First-principles data

anatase TiO₂ (I4₁/amd), pair made of an Y-for-Ti substitution and an Y-for-Ti substitution (YTi–YTi), charge -1, spin 1/2, about C1 symmetry, nucleus: Ti with 6 O at 1.84 to 2.05 Å, 2.05 Å from the atom with the most spin / HSE06 hybrid DFT / PAW-sphere p spin population of the atom -0.003 electrons / d-projected spin magnetization within the atom's PAW sphere -0.026 electrons
gaseous TiOF2, name: difluorooxotitanium / G0W0@ωB97X-D3(BJ)//ωB97X-D3(BJ) (remark: not checked against measurements) / binding energy of occupied level 1, counted from the highest, with levels of like energy grouped 12.7 eV / binding energy of occupied level 2, counted from the highest, with levels of like energy grouped 13.0 eV / binding energy of occupied level 3, counted from the highest, with levels of like energy grouped 13.3 eV / binding energy of occupied level 4, counted from the highest, with levels of like energy grouped 15.1 eV / binding energy of occupied level 5, counted from the highest, with levels of like energy grouped 15.4 eV / binding energy of occupied level 6, counted from the highest, with levels of like energy grouped 16.1 eV
rutile GeO2 (P42/mnm), Ag on Ge's site, charge 0, spin 1/2, about D2h symmetry, nucleus: O with 2 Ge at 1.82 Å and 1 Ag at 2.05 Å, 2.05 Å from the atom with the most spin, mean of 2 alike / HSE06 hybrid DFT / smallest-magnitude principal value of the ¹⁷O hyperfine tensor -84.5 MHz / ¹⁷O HFC principal value Aii (second largest in magnitude) -85.3 MHz / largest-magnitude principal value of the ¹⁷O hyperfine tensor -175 MHz / core-polarisation term of the isotropic ¹⁷O HFCC 23.9 MHz
a free-standing (010) film of 6 cation layers cut from polar orthorhombic (Pca21) HfO2, polar axis c, 2×1 cell, bare, doped with 2 Gd for Hf and 1 O vacancy per 53 Å² cell, dopants in the second cation layer at the face with the higher vacuum level before doping / PBEsol on r2SCAN+rVV10 geometries (remark: the same calculation in r2SCAN+rVV10 missed its lab check; includes the doped film's leaving its phase with the dopants in the middle) / ΔE_seg with respect to the film centre (negative favours segregation) 0.117 eV per Gd
amorphous HfSiO4, reaction Si-O + CH3OH → Si-OCH3 + H-O of one molecule with one Si-O bond, at one 1.6 Å bond picked for a low transition state, with the attacked Si bonded to 4 O, and the leaving O to 2 Si at an angle of 130° to the bond / r2SCAN+rVV10 (remark: this method missed its lab check on reaction energies; a learned potential made the glass; the search is unsure in glasses with a metal; the molecule splits at another bond first; the attacked bond doesn't fully break) / product-state energy with the free molecule plus empty glass as the zero of energy (negative = more stable) -0.82 eV
As substituting for Si at the coincidence interface of Si-terminated NiSi2(111) with Ti-terminated TiN(111), substituting for Si 2.6 Å from the interface plane, one solute atom per 0.88 nm², matched at 7:12 surface cells, rotated by 10.9°, TiN strained by -2.8% and -2.8% / r2SCAN meta-GGA (remark: not checked against measurements; an idealized interface, with no sites tried inside the TiN) / solute segregation energy, referenced to a substitutional site in bulk NiSi₂ (negative values favour segregation) -0.01 eV
amorphous ternary oxide containing indium and zinc in a mole ratio of 1 to 3, O atom (of those within 4 Å) whose 1s level changes most at interstitial H (charge -1) / r2SCAN ΔSCF (remark: not checked against measurements; a learned potential made the glass; some sites may ionize in a larger cell; some sites aren't minima in HSE06; some sites include a lasting rearrangement of the glass; most sites probably have a lower form) / O 1s binding energy shift scatter (1σ, 28 sites) 0.33 eV
gaseous AsCl2(NHMe), name: dichloro(methylamino)arsine / binary-encounter-Bethe (BEB) theory on G0W0 levels//ωB97X-D3(BJ) (remark: not checked against measurements) / rate coefficient for ionization by electron impact (Maxwell–Boltzmann distribution, k_BT_e = 2 eV) 3.9e-16 m³/s / rate coefficient for ionization by electron impact (Maxwell–Boltzmann distribution, k_BT_e = 3 eV) 3.4e-15 m³/s / rate coefficient for ionization by electron impact (Maxwell–Boltzmann distribution, k_BT_e = 5 eV) 2.3e-14 m³/s / rate coefficient for ionization by electron impact (Maxwell–Boltzmann distribution, k_BT_e = 10 eV) 1.2e-13 m³/s